Computed values

3C-SiC (F-43m), interstitial F by r2SCAN with HSE06 band edges (remark: a lower state may be missing; a charge may not be stable) -> (1-/1+) thermodynamic transition level above the valence band edge 1.15 eV, (1-/1+) thermodynamic transition level below the conduction band edge 1.07 eV
diamond cubic elemental silicon (Fd3̄m, No. 227), Zr at an interstitial site (Zrᵢ), most stable geometry for each charge state by DFT (r2SCAN) (remark: the spin is unsure) -> (0/1+) thermodynamic transition level above the valence band edge 0.56 eV, pressure coefficient of the energy separation from the VBM up to the (+1/0) level -17 meV/GPa, rate of change with pressure of E_C − E_T for the (+1/0) level -1 meV/GPa; vs experiment: Si (Fd-3m): defect level below the conduction band 0.42 eV (single crystal, for Zr, donor, interstitial, DLTS)
tetragonal BaTiO3 (P4mm), Ru on Ba's site by hybrid DFT (HSE06) (remark: the perfect host is probably unstable at 0 K; less sure for a partly filled d or f shell; a charge may not be stable; the host's gap is unsure) -> (2-/1-) thermodynamic transition level above the valence band edge 3.37 eV, (2-/1-) thermodynamic transition level below the conduction band edge 0.00 eV
wurtzite gallium mononitride, Rh at an interstitial site (Rhᵢ), total magnetic moment 2 μB for q = +1 and 1 μB for q = 0 by hybrid DFT (HSE06) -> (0/1+) thermodynamic transition level above the valence band edge 1.98 eV, (0/1+) thermodynamic transition level below the conduction band edge 1.23 eV